[PBE] Ta2NbRu3 (P4/mmm): volume = 16.1 Å³/atom
[r²SCAN] ordered Cd0.5Zn0.5O (Cm): volume = 14.0 Å³/atom